First-principles data

Compound, Space group, Method, Remark, Result
C14H30N8O4Pt, P-1, HSE, -, calculated band gap 3.5 eV
Sr5Ca2Sn3N2, Cmmm, r²SCAN, -, worst-axis resistivity scaling figure of merit ρ0 × λ 417 ×10⁻¹⁶ Ω m²
Cs2Ag2MnBr6, R-3m, HSE, -, calculated minimum vertical gap between the valence and conduction bands 2.80 eV
CdSb2S4, "C2/m, no. 12", r2SCAN+rVV10, -, electron effective mass along b 0.23 m₀; electron m* at 11° relative to the c axis 0.51 m₀; electron mass in a direction 11° away from the perpendicular to the b–c plane 1.6 m₀
Ti5CrSb2, I4/mcm, r²SCAN, -, Ti 3d partial density of states at the Fermi level per eV per Ti atom 0.92; Cr 3d partial density of states at the Fermi level per eV per Cr atom 0.48; Sb 5s partial density of states at the Fermi level per eV per Sb atom 0.008; Sb 5p partial density of states at the Fermi level per eV per Sb atom 0.064
NaPd4P2, Cmmm, r²SCAN, -, worst-axis resistivity scaling figure of merit ρ0 × λ 21.4 ×10⁻¹⁶ Ω m²
RbK3Na2Br6 (rubidium potassium sodium bromide), "C2/m, no. 12", r2SCAN+rVV10, -, rubidium 4p occupation number per atom 6.0; occupied Rb 4p band centre relative to the VBM -8.61 eV; potassium 3p occupation number per atom 6.0; occupied K 3p band centre relative to the VBM -11.54 eV; bromine 4p occupation number per atom 5.8; occupied Br 4p band centre relative to the VBM -0.60 eV
Ag2CdSnSe3S, "Cm, no. 8", r2SCAN+rVV10, -, energy offset between the first and second valence bands 0.00 eV
Ca2Pt3CuAl4 intermetallic, "P-4m2, no. 115", r²SCAN, -, mean atomic volume 19 Å^3/atom
Ru2Zn3 intermetallic, "P4132, no. 213", r²SCAN, -, Zn quadrupolar coupling magnitude 19.7 MHz; highest ν_NQR(Zn) 5.81 MHz
Ta3Cu, Cmmm, r²SCAN, -, mean Bader basin volume V_Bader of Ta 17.1 Å^3; mean Bader basin volume V_Bader of Cu 14.8 Å^3
K3Bi2PuTe6, C2/m, r2SCAN+rVV10, -, potassium 3p occupation number per atom 6.0; occupied K 3p band centre relative to the VBM -13.93 eV; bismuth 6s occupation number per atom 2.0; occupied Bi 6s band centre relative to the VBM -10.48 eV; bismuth 6p occupation number per atom 2.4; plutonium 6d occupation number per atom 2.1
ZrBr (zirconium bromide), "R-3m, no. 166", r2SCAN+rVV10, "metallic, and in good metals electrons carry most of the heat", B/G 2.63; vl 3.35 km s⁻¹; transverse sound velocity 1.68 km s⁻¹; mean acoustic wave velocity 1.89 km s⁻¹; Debye temperature 192 K; minimum lattice thermal conductivity κ_min 0.44 W/(m K)
B2 ThAs, -, r²SCAN, -, DOS at the Fermi level (SOC included) 0.52 per eV per atom
Th2Zn intermetallic, "I4/mcm, no. 140", r²SCAN, -, average net Bader charge per Th atom 0.48 e; average net Bader charge per Zn atom -0.96 e
V3Ni2Rh3, Immm, r²SCAN, -, dNN(V–Ni) 2.48 angstrom; dNN(V–Rh) 2.58 angstrom
Y2ScZrO, P4/mmm, r²SCAN, -, mean Bader basin volume V_Bader of Y 21.0 Å^3; mean Bader basin volume V_Bader of Sc 19.7 Å^3; mean Bader basin volume V_Bader of Zr 33.9 Å^3; mean Bader basin volume V_Bader of O 12.3 Å^3
TaMoB3 (tantalum molybdenum boride), "Cmcm, no. 63", r²SCAN, -, imaginary dielectric function ε2 (interband only) at 0.5 eV 59; imaginary dielectric function ε2 (interband only) at 0.75 eV 58; imaginary dielectric function ε2 (interband only) at 1 eV 62; imaginary dielectric function ε2 (interband only) at 1.25 eV 54; imaginary dielectric function ε2 (interband only) at 1.5 eV 43; imaginary dielectric function ε2 (interband only) at 2 eV 26
YPd2Al intermetallic, "P63/mmc, no. 194", r²SCAN, -, dNN(Pd–Al) 2.61 angstrom; dNN(Y–Pd) 2.96 angstrom
C18H14N2O, C2/c, r2SCAN+rVV10, -, N quadrupolar coupling magnitude 4.24 MHz; highest ν_NQR(N) 3.30 MHz
CaNi2Ga, R-3m, r²SCAN, -, B/G 1.99; vl 5.27 km s⁻¹; transverse sound velocity 2.89 km s⁻¹; mean acoustic wave velocity 3.22 km s⁻¹; Debye temperature 386 K; minimum lattice thermal conductivity κ_min 1.0 W/(m K)
VFeNiRh intermetallic, "Pmmm, no. 47", r²SCAN, -, worst-axis resistivity scaling figure of merit ρ0 × λ 14.9 ×10⁻¹⁶ Ω m²; degree of transport spin polarisation -51 %
La6RhCl11 (lanthanum rhodium chloride), "C2/m, no. 12", r2SCAN+rVV10, -, mean Bader basin volume V_Bader of La 22.3 Å^3; mean Bader basin volume V_Bader of Rh 34.6 Å^3; mean Bader basin volume V_Bader of Cl 29.1 Å^3
CaZnPb intermetallic, "P63mc, no. 186", r²SCAN, -, C_abs/V of a small sphere in water (400–700 nm) 9.1 μm²/μm³; C_abs/V of a small sphere in water (700–1350 nm) 2.0 μm²/μm³